Pt₂BiTe₃ (space group P3̄m1), Te_Bi⁰, simulation box of 36 atoms
functional: r2SCAN-L
electronic DOS in a window of about ±0.4 eV centered on the Fermi energy: 0.410 states/eV per atom